DFT results

With PBEsol ΔSCF on r2SCAN+rVV10 geometries, we obtain for a surface Ti atom (bonded to 5 O, and to C of the adsorbate; 0.9 Å below the adsorbate-free surface's top heavy atom) beside the adsorbed product of the step InMe3 → InMe2* + Me* on bare rutile TiO2(110) (coverage 0.87 per nm²) (remark: its lab check passed, but had no case like this; its calibration, in a metal, may not carry over; the product may have lower forms; less sure, as electrons probably drifted into a level that the hole pulls down; less sure for a transition metal in a compound) a Ti 2p3/2 BE (vs. E_vac of the adsorbate-free surface, one-point calibration to experiment) of 463.04 eV.